Simulation summary

1. Li3Zn2Be8B3O16 (Pc, monoclinic), (1 1 0) surface: r²SCAN surface energy 1.11 J/m²
2. orthorhombic Pt2Ge3(100)/tetragonal HfO2(101) interface: r2SCAN+rVV10 shortest distance across 2.20 Å, interface dipole -0.0636 eV
3. orthorhombic Ca2Ge(100) on top of orthorhombic SrCaSi(100): r2SCAN+rVV10 with HSE06 band edges valence offset (film less substrate) 0.319 eV, conduction offset (film less substrate) 0.172 eV
4. LaYScAlO6 (P42): r²SCAN calculated band gap 4.78 eV
5. Mg2Ir2B (magnesium iridium boride) (Immm, orthorhombic): r²SCAN density 10.20 g/cm³, energy above competing phases -81 meV/atom, cohesive energy 5.34 eV/atom, states at Fermi level 0.22 per eV per atom
6. R-3m KYS2(10-14) on R-3m KHoS2(10-14): r2SCAN+rVV10 work of separation 1.11 J/m², shortest distance across 2.75 Å, interface dipole -0.0715 eV
7. hexagonal BeO(11-20)/rhombohedral YOF(0001) interface: r2SCAN+rVV10 work of separation 0.937 J/m², shortest distance across 1.62 Å, interface dipole 0.778 eV
8. dilute alloy of Fe in Cu: r²SCAN stacking-fault energy of the pure metal 51.1 mJ/m², volume added per dissolved atom 1.30 Å³
9. P63/mmc Sr(0001) on P21/c MoO2(010), fit 3: r2SCAN+rVV10 work of separation 2.40 J/m², shortest distance across 2.31 Å, contact potential -3.26 eV
10. bcc K(111)/rhombohedral CdCl2(0001) interface: r2SCAN+rVV10 shortest distance across 3.10 Å, interface dipole -1.58 eV
11. monoclinic ScNbO4(010) on top of monoclinic InTaO4(010): r2SCAN+rVV10 with HSE06 band edges valence offset (film less substrate) 0.0984 eV, conduction offset (film less substrate) -0.125 eV
12. trigonal BeF2(10-10)/SiO2(100) (P41212) interface: r2SCAN+rVV10 shortest distance across 1.53 Å